Relaxed structures from a DFT study of these cases, among others:
- a bilayer of SnSSe (S-Sn-Se from the bottom) on PtSe2 in AbC AbC stacking; sites lettered from the bottom, anions in capitals, strained to a common lattice
- a bilayer of SnSSe (S-Sn-Se from the bottom) on PtSe2 in AbC BcA stacking; sites lettered from the bottom, anions in capitals, strained to a common lattice
- a bilayer of SnSSe (S-Sn-Se from the bottom) on PtSe2 midway between AbC AbC and AbC BcA stacking; sites lettered from the bottom, anions in capitals, strained to a common lattice
- a bilayer of SnSSe (S-Sn-Se from the bottom) on PtSe2 in AbC CaB stacking; sites lettered from the bottom, anions in capitals, strained to a common lattice
- a bilayer of SnSSe (S-Sn-Se from the bottom) on PtSe2 sliding from AbC AbC to AbC BcA stacking; sites lettered from the bottom, anions in capitals, strained to a common lattice
- a bilayer of SnSSe (S-Sn-Se from the bottom) on PtSe2 with its upper layer shifted 1/6 of the cell's long diagonal from AbC CaB stacking; sites lettered from the bottom, anions in capitals, strained to a common lattice
- a bilayer of SnSSe (S-Sn-Se from the bottom) on PtSe2 with its upper layer shifted 5/12 of the cell's long diagonal from AbC CaB stacking; sites lettered from the bottom, anions in capitals, strained to a common lattice
- a bilayer of SnSSe (S-Sn-Se from the bottom) on PtSe2 with its upper layer shifted 7/12 of the cell's long diagonal from AbC CaB stacking; sites lettered from the bottom, anions in capitals, strained to a common lattice

They can include metastable forms, forms that only their symmetry keeps from distorting, and reference structures, such as a clean host or a free molecule. Many lattices were held, and may come from another functional.

A free-standing sheet (1 Pt, 1 S, 3 Se and 1 Sn atoms), relaxed in r2SCAN+rVV10:
6
Lattice="3.2134 -1.8553 0 3.2134 1.8553 0 0 0 23" pbc="T T F"
Se 0 0 6.75
Pt 2.142 0 8.064
Se 4.285 0 9.379
S 4.285 0 13.185
Sn 0 0 14.642
Se 2.142 0 16.251

A free-standing sheet (1 Pt, 1 S, 3 Se and 1 Sn atoms), relaxed in r2SCAN+rVV10 with the layers' lateral shift held:
6
Lattice="3.2134 -1.8553 0 3.2134 1.8553 0 0 0 23" pbc="T T F"
Se 0.002 0 6.909
Pt 2.144 0 8.224
Se 4.281 0 9.537
S 5.367 0 13.025
Sn 1.068 0 14.483
Se 3.205 0 16.092

A free-standing sheet (1 Pt, 1 S, 3 Se and 1 Sn atoms), relaxed in r2SCAN+rVV10:
6
Lattice="3.2134 -1.8553 0 3.2134 1.8553 0 0 0 23" pbc="T T F"
Se 0 0 7.177
Pt 2.142 0 8.495
Se 4.285 0 9.802
S 0 0 12.757
Sn 2.142 0 14.216
Se 4.285 0 15.825

A free-standing sheet (1 Pt, 1 S, 3 Se and 1 Sn atoms), relaxed in r2SCAN+rVV10 with the layers' lateral shift held:
6
Lattice="3.2134 -1.8553 0 3.2134 1.8553 0 0 0 23" pbc="T T F"
Se 0 0 7.124
Pt 2.141 0 8.441
Se 4.287 0 9.75
S 0.525 0 12.81
Sn 2.681 0 14.269
Se 4.827 0 15.878

A free-standing sheet (1 Pt, 1 S, 3 Se and 1 Sn atoms), relaxed in r2SCAN+rVV10 with the layers' lateral shift held:
6
Lattice="3.2134 -1.8553 0 3.2134 1.8553 0 0 0 23" pbc="T T F"
Se 0.001 0 7.082
Pt 2.141 0 8.398
Se 4.285 0 9.709
S 1.066 0 12.852
Sn 3.215 0 14.311
Se 5.359 0 15.919

A free-standing sheet (1 Pt, 1 S, 3 Se and 1 Sn atoms), relaxed in r2SCAN+rVV10 with the layers' lateral shift held:
6
Lattice="3.2134 -1.8553 0 3.2134 1.8553 0 0 0 23" pbc="T T F"
Se 0.001 0 7.105
Pt 2.142 0 8.421
Se 4.283 0 9.732
S 1.607 0 12.829
Sn 3.749 0 14.288
Se 5.891 0 15.896

A free-standing sheet (1 Pt, 1 S, 3 Se and 1 Sn atoms), relaxed in r2SCAN+rVV10:
6
Lattice="3.2134 -1.8553 0 3.2134 1.8553 0 0 0 23" pbc="T T F"
Se 0 0 7.141
Pt 2.142 0 8.456
Se 4.285 0 9.767
S 2.142 0 12.793
Sn 4.285 0 14.253
Se 0 0 15.861

A free-standing sheet (1 Pt, 1 S, 3 Se and 1 Sn atoms), relaxed in r2SCAN+rVV10 with the layers' lateral shift held:
6
Lattice="3.2134 -1.8553 0 3.2134 1.8553 0 0 0 23" pbc="T T F"
Se 6.425 0 6.911
Pt 2.141 0 8.225
Se 4.288 0 9.539
S 3.204 0 13.024
Sn 5.359 0 14.482
Se 1.077 0 16.09

A free-standing sheet (1 Pt, 1 S, 3 Se and 1 Sn atoms), relaxed in rev-vdW-DF2:
6
Lattice="3.2339 -1.8671 0 3.2339 1.8671 0 0 0 23" pbc="T T F"
Se 0 0 6.782
Pt 2.156 0 8.101
Se 4.312 0 9.421
S 4.312 0 13.108
Sn 0 0 14.587
Se 2.156 0 16.219

A free-standing sheet (1 Pt, 1 S, 3 Se and 1 Sn atoms), relaxed in rev-vdW-DF2 with the layers' lateral shift held:
6
Lattice="3.2339 -1.8671 0 3.2339 1.8671 0 0 0 23" pbc="T T F"
Se 0.002 0 6.955
Pt 2.158 0 8.275
Se 4.308 0 9.592
S 5.408 0 12.934
Sn 1.072 0 14.415
Se 3.221 0 16.047

A free-standing sheet (1 Pt, 1 S, 3 Se and 1 Sn atoms), relaxed in rev-vdW-DF2:
6
Lattice="3.2339 -1.8671 0 3.2339 1.8671 0 0 0 23" pbc="T T F"
Se 0 0 7.282
Pt 2.156 0 8.609
Se 4.312 0 9.917
S 0 0 12.603
Sn 2.156 0 14.088
Se 4.312 0 15.72

A free-standing sheet (1 Pt, 1 S, 3 Se and 1 Sn atoms), relaxed in rev-vdW-DF2 with the layers' lateral shift held:
6
Lattice="3.2339 -1.8671 0 3.2339 1.8671 0 0 0 23" pbc="T T F"
Se 0 0 7.212
Pt 2.154 0 8.536
Se 4.314 0 9.847
S 0.52 0 12.674
Sn 2.701 0 14.159
Se 4.864 0 15.791

A free-standing sheet (1 Pt, 1 S, 3 Se and 1 Sn atoms), relaxed in rev-vdW-DF2 with the layers' lateral shift held:
6
Lattice="3.2339 -1.8671 0 3.2339 1.8671 0 0 0 23" pbc="T T F"
Se 0.001 0 7.141
Pt 2.154 0 8.463
Se 4.312 0 9.778
S 1.068 0 12.746
Sn 3.237 0 14.23
Se 5.397 0 15.861

A free-standing sheet (1 Pt, 1 S, 3 Se and 1 Sn atoms), relaxed in rev-vdW-DF2 with the layers' lateral shift held:
6
Lattice="3.2339 -1.8671 0 3.2339 1.8671 0 0 0 23" pbc="T T F"
Se 0.002 0 7.156
Pt 2.156 0 8.477
Se 4.31 0 9.793
S 1.617 0 12.731
Sn 3.773 0 14.216
Se 5.929 0 15.846

A free-standing sheet (1 Pt, 1 S, 3 Se and 1 Sn atoms), relaxed in rev-vdW-DF2:
6
Lattice="3.2339 -1.8671 0 3.2339 1.8671 0 0 0 23" pbc="T T F"
Se 0 0 7.185
Pt 2.156 0 8.506
Se 4.312 0 9.822
S 2.156 0 12.701
Sn 4.312 0 14.187
Se 0 0 15.817

A free-standing sheet (1 Pt, 1 S, 3 Se and 1 Sn atoms), relaxed in rev-vdW-DF2 with the layers' lateral shift held:
6
Lattice="3.2339 -1.8671 0 3.2339 1.8671 0 0 0 23" pbc="T T F"
Se 6.465 0 6.949
Pt 2.155 0 8.269
Se 4.316 0 9.587
S 3.221 0 12.941
Sn 5.394 0 14.421
Se 1.086 0 16.053

A free-standing sheet (1 Pt, 1 S, 3 Se and 1 Sn atoms), relaxed in optB86b-vdW:
6
Lattice="3.2297 -1.8647 0 3.2297 1.8647 0 0 0 23" pbc="T T F"
Se 0 0 6.781
Pt 2.153 0 8.102
Se 4.306 0 9.423
S 4.306 0 13.11
Sn 0 0 14.588
Se 2.153 0 16.22

A free-standing sheet (1 Pt, 1 S, 3 Se and 1 Sn atoms), relaxed in optB86b-vdW with the layers' lateral shift held:
6
Lattice="3.2297 -1.8647 0 3.2297 1.8647 0 0 0 23" pbc="T T F"
Se 0.002 0 6.951
Pt 2.155 0 8.273
Se 4.302 0 9.592
S 5.401 0 12.939
Sn 1.071 0 14.419
Se 3.217 0 16.051

A free-standing sheet (1 Pt, 1 S, 3 Se and 1 Sn atoms), relaxed in optB86b-vdW:
6
Lattice="3.2297 -1.8647 0 3.2297 1.8647 0 0 0 23" pbc="T T F"
Se 0 0 7.271
Pt 2.153 0 8.599
Se 4.306 0 9.909
S 0 0 12.615
Sn 2.153 0 14.099
Se 4.306 0 15.731

A free-standing sheet (1 Pt, 1 S, 3 Se and 1 Sn atoms), relaxed in optB86b-vdW with the layers' lateral shift held:
6
Lattice="3.2297 -1.8647 0 3.2297 1.8647 0 0 0 23" pbc="T T F"
Se 0 0 7.201
Pt 2.151 0 8.527
Se 4.309 0 9.84
S 0.521 0 12.685
Sn 2.697 0 14.17
Se 4.857 0 15.802

A free-standing sheet (1 Pt, 1 S, 3 Se and 1 Sn atoms), relaxed in optB86b-vdW with the layers' lateral shift held:
6
Lattice="3.2297 -1.8647 0 3.2297 1.8647 0 0 0 23" pbc="T T F"
Se 0.001 0 7.135
Pt 2.152 0 8.458
Se 4.306 0 9.775
S 1.067 0 12.753
Sn 3.233 0 14.236
Se 5.39 0 15.868

A free-standing sheet (1 Pt, 1 S, 3 Se and 1 Sn atoms), relaxed in optB86b-vdW with the layers' lateral shift held:
6
Lattice="3.2297 -1.8647 0 3.2297 1.8647 0 0 0 23" pbc="T T F"
Se 0.002 0 7.149
Pt 2.153 0 8.471
Se 4.305 0 9.789
S 1.615 0 12.739
Sn 3.768 0 14.223
Se 5.921 0 15.854

A free-standing sheet (1 Pt, 1 S, 3 Se and 1 Sn atoms), relaxed in optB86b-vdW:
6
Lattice="3.2297 -1.8647 0 3.2297 1.8647 0 0 0 23" pbc="T T F"
Se 0 0 7.18
Pt 2.153 0 8.502
Se 4.306 0 9.82
S 2.153 0 12.707
Sn 4.306 0 14.192
Se 0 0 15.822

A free-standing sheet (1 Pt, 1 S, 3 Se and 1 Sn atoms), relaxed in optB86b-vdW with the layers' lateral shift held:
6
Lattice="3.2297 -1.8647 0 3.2297 1.8647 0 0 0 23" pbc="T T F"
Se 6.457 0 6.946
Pt 2.152 0 8.267
Se 4.31 0 9.586
S 3.217 0 12.945
Sn 5.387 0 14.425
Se 1.085 0 16.056

A free-standing sheet (1 Pt, 1 S, 3 Se and 1 Sn atoms), relaxed in LDA:
6
Lattice="3.193 -1.8435 0 3.193 1.8435 0 0 0 23" pbc="T T F"
Se 0 0 6.853
Pt 2.129 0 8.144
Se 4.257 0 9.435
S 4.257 0 13.084
Sn 0 0 14.542
Se 2.129 0 16.148

A free-standing sheet (1 Pt, 1 S, 3 Se and 1 Sn atoms), relaxed in LDA with the layers' lateral shift held:
6
Lattice="3.193 -1.8435 0 3.193 1.8435 0 0 0 23" pbc="T T F"
Se 0.001 0 7.046
Pt 2.131 0 8.338
Se 4.254 0 9.628
S 5.338 0 12.889
Sn 1.06 0 14.35
Se 3.182 0 15.956

A free-standing sheet (1 Pt, 1 S, 3 Se and 1 Sn atoms), relaxed in LDA:
6
Lattice="3.193 -1.8435 0 3.193 1.8435 0 0 0 23" pbc="T T F"
Se 0 0 7.457
Pt 2.129 0 8.758
Se 4.257 0 10.038
S 0 0 12.469
Sn 2.129 0 13.938
Se 4.257 0 15.545

A free-standing sheet (1 Pt, 1 S, 3 Se and 1 Sn atoms), relaxed in LDA with the layers' lateral shift held:
6
Lattice="3.193 -1.8435 0 3.193 1.8435 0 0 0 23" pbc="T T F"
Se 0 0 7.372
Pt 2.126 0 8.67
Se 4.26 0 9.953
S 0.505 0 12.555
Sn 2.669 0 14.025
Se 4.808 0 15.632

A free-standing sheet (1 Pt, 1 S, 3 Se and 1 Sn atoms), relaxed in LDA with the layers' lateral shift held:
6
Lattice="3.193 -1.8435 0 3.193 1.8435 0 0 0 23" pbc="T T F"
Se 0.002 0 7.276
Pt 2.127 0 8.57
Se 4.257 0 9.858
S 1.05 0 12.654
Sn 3.197 0 14.121
Se 5.332 0 15.727

A free-standing sheet (1 Pt, 1 S, 3 Se and 1 Sn atoms), relaxed in LDA with the layers' lateral shift held:
6
Lattice="3.193 -1.8435 0 3.193 1.8435 0 0 0 23" pbc="T T F"
Se 0.002 0 7.281
Pt 2.128 0 8.573
Se 4.256 0 9.863
S 1.595 0 12.65
Sn 3.725 0 14.118
Se 5.855 0 15.722

A free-standing sheet (1 Pt, 1 S, 3 Se and 1 Sn atoms), relaxed in LDA:
6
Lattice="3.193 -1.8435 0 3.193 1.8435 0 0 0 23" pbc="T T F"
Se 0 0 7.31
Pt 2.129 0 8.602
Se 4.257 0 9.892
S 2.129 0 12.62
Sn 4.257 0 14.089
Se 0 0 15.693

A free-standing sheet (1 Pt, 1 S, 3 Se and 1 Sn atoms), relaxed in LDA with the layers' lateral shift held:
6
Lattice="3.193 -1.8435 0 3.193 1.8435 0 0 0 23" pbc="T T F"
Se 6.384 0 7.042
Pt 2.128 0 8.333
Se 4.261 0 9.624
S 3.182 0 12.893
Sn 5.325 0 14.354
Se 1.071 0 15.96

A free-standing sheet (1 Pt, 1 S, 3 Se and 1 Sn atoms), relaxed in r2SCAN+rVV10 with the layers' lateral shift held:
6
Lattice="3.2134 -1.8553 0 3.2134 1.8553 0 0 0 23" pbc="T T F"
Se 3.214 1.853 7.005
Pt 2.142 -0.002 8.321
Se 4.285 0.004 9.633
S 1.068 0.451 12.927
Sn 3.214 0.468 14.386
Se 5.358 0.472 15.995
